B12P6As3BiSb2 (Pm, #6)
functional: DFT-PBEsol
energy of mixing from B4P2AsSb and B4P2AsBi in the Pmm2 structure: 0.611 meV/atom